First-principles data

3C-SiC (space group F-43m), (110) surface, 13.9 Å film, hydrogen-capped; rSCAN (remark: doubtful: it includes the strain energy of another functional's geometry); surface energy relative to the bulk and H2 molecules: -0.111 J/m²
c-Si(111) surface, H-terminated 6.3 Å slab; DFT (LDA); surface energy relative to the bulk and H2 molecules: 0.050 J/m²